At the GGA-PBE level, O-site N (5-fold site) in trisodium antimonate (No. 13) (6.25% N doping) shows a total spin moment per cell of 1 Bohr magnetons and a maximum site-projected spin moment of 0.557 Bohr magnetons. According to GGA-PBEsol, a neutral N vacancy (next to 1 Al and 3 Ga) in Ga6InAlN8 (P-42m) (32-atom cell) (remark: doubtful) has a total spin moment per cell of 0.328 Bohr magnetons and a maximum site-projected spin moment of 0.038 Bohr magnetons.